Computed values

[DD-PBE0 on HSE06 geometries] GaN, fluorine atom occupying a nitrogen lattice site (FN), charge +1, spin 1/2, about Cs symmetry, nucleus: Ga with 3 N at 1.90 to 1.91 Å and 1 F at 2.07 Å, 3.44 Å from the atom with the most spin, mean of 2 alike (remark: this charge is never the stable one; the isotropic part lacks core polarization): ⁶⁹Ga isotropic hyperfine coupling = 63.2 MHz, b(⁶⁹Ga) (axial hf term, A∥ = a + 2b) = 9.40 MHz